| Crystal | Symmetry | Theory | Result |
|---|---|---|---|
| YPd₄CuAl₂ | R3̄m, rhombohedral | r2SCAN | mean atoms-in-molecules (AIM) basin volume for Y 15.1 Å³; mean atoms-in-molecules (AIM) basin volume for Pd 22.1 Å³; mean atoms-in-molecules (AIM) basin volume for Cu 11.0 Å³; mean atoms-in-molecules (AIM) basin volume for Al 7.9 Å³ |
| Gd₂Re₃B₆ | C2/c, monoclinic | r2SCAN | bulk elastic modulus 231 GPa |
| BaEuSiS₄ | P2₁/m, monoclinic | r2SCAN+rVV10 | energy offset ΔE to the next same-spin valence band 0.00 eV; absolute VBM↑–VBM↓ separation 2.56 eV |
| TiV₂Al₂ | P4/mbm, tetragonal | r2SCAN | mean atoms-in-molecules (AIM) basin volume for Ti 13.1 Å³; mean atoms-in-molecules (AIM) basin volume for V 15.2 Å³; mean atoms-in-molecules (AIM) basin volume for Al 16.1 Å³ |